Calculated properties

Crystal, Case, Theory, Remark, q_ads (Bader) [e], Adsorption-induced work function change [eV], Highest adsorbate normal-mode frequency (harmonic approximation) [cm^-1]
MoO₂I₂ on Mo(321) with 5.4 preadsorbed I atoms per nm², 1.11 nm² cell, rev-vdW-DF2, "the layer rearranges into a higher form than its reference, and a lower one may exist", -1.93, 0.11, 556
atomic hydrogen adsorbed on the Ir(211) surface with 2.2 preadsorbed acetylacetonate ligands per nm², "1.82 nm² cell, acac: acetylacetonate", rev-vdW-DF2, -, -0.11, 0.00, 1443